r2SCAN gives Y$_{3}$GeN$_{2}$ (P6$_{3}$/mmc) a share of the equilibrium shape on {0001} of 0.0 %.

r2SCAN gives intermetallic Mg$_{6}$CdIn (P$\bar{6}$m2) a share of the equilibrium shape on {0001} of 25.7 %.

r2SCAN predicts that calcium antimonide (Ca$_{5}$Sb$_{3}$) (P6$_{3}$/mcm) has a share of the equilibrium shape on {0001} of 4.8 %.

r2SCAN gives lithium calcium zinc germanide (LiCaZn$_{2}$Ge$_{2}$) (P$\bar{3}$m1) a share of the equilibrium shape on {0001} of 16.9 %.

r2SCAN predicts that lithium europium silver phosphide (LiEuAg$_{2}$P$_{2}$) (P$\bar{3}$m1) has a share of the equilibrium shape on {0001} of 18.6 %.

r2SCAN predicts that Mg14ZrCd (P-6m2) has a share of the equilibrium shape on {0001} of 22.5 %.